Simulation summary

TASK gives interstitial O near the interface of Al2O3 on Ga-terminated GaAs(001) (1.4 Å into the amorphous Al2O3 from interface 2, the lower cation-terminated (001) face of GaAs against Al2O3, bonded to 1 Al + 1 O at charge 0, bonded to 1 Al + 1 Ga at charge -2) (remark: one site in one model; one charge is only metastable; the same calculation in HSE06 missed its lab check) a defect transition level (0/-2) above E_V of GaAs of -0.67 eV. HSE06 gives a Ga vacancy near the interface of HfO2 on GaAs(110) (7.1 Å into the GaAs from interface 2, the lower (110) face of GaAs against HfO2, at a site bonded to 4 As) (remark: one site in one model; the defect moves or rebonds away from this site; this method missed its lab check) a defect transition level (+3/+1) above E_V of GaAs of 0.04 eV, a thermodynamic transition level (+3/+1), energy below the conduction band edge of GaAs of 1.21 eV, an E_t − E_v (+3/+1), a-HfO2 of 3.23 eV, an E_CBM(a-HfO2) − ε(+3/+1) of 2.32 eV, a defect transition level (+1/-2) above E_V of GaAs of 0.42 eV and a thermodynamic transition level (+1/-2), energy below the conduction band edge of GaAs of 0.83 eV.